DFT results

| compound | symmetry | system | theory | result |
|---|---|---|---|---|
| CrCo4Rh2Pd intermetallic | P-4m2, tetragonal | in the CrIr4Rh2Pd lattice | r²SCAN | density of states within about 0.2 eV of the Fermi level 1.111 states/eV per atom; spin polarisation near the Fermi level -38.36 %; largest spin moment on one atom 2.669 μB |
| Ti2Fe intermetallic | I4/mmm, tetragonal | (110)-plane biaxial strain: +1.5% | optB88-vdW | theoretical band gap 0.00 eV |
| Ir3CuAl3 intermetallic | R3m, rhombohedral | ε_biax = -3.6% in the (10-10) plane, all other strains zero | MACE-MPA-0 (machine-learned potential) | energy relative to the unstrained cell 59.33 meV/atom; mean in-plane stress, positive in tension -21.19 GPa |
| titanite-type CaSi2O5 | - | - | DD-PBE0 | theoretical band gap 8.24 eV |
| zirconium vanadium carbide (ZrV2C) | Cmcm, orthorhombic | (010)-plane biaxial strain: -2.4% | PET-OMat-S (machine-learned potential) | volume 12.6 Å³ per atom |
| NbK2Br2I4 | I4/mmm, tetragonal | - | PBEsol | density of states within about 0.2 eV of the Fermi level 0.873 states/eV per atom |
| HfCoNiSi3 | R3m | - | WC | density of states within about 0.2 eV of the Fermi level 0.349 states/eV per atom |
| aluminum bismuth antimonide (Al4Bi3Sb) | I4mm, tetragonal | - | PBEsol | density of states within about 0.2 eV of the Fermi level 0.186 states/eV per atom; shear modulus (Hill average) 15.79 GPa; Young's modulus (Hill average) 39.76 GPa; elastic constant C11 64.10 GPa; elastic constant C12 29.92 GPa; elastic constant C13 20.81 GPa |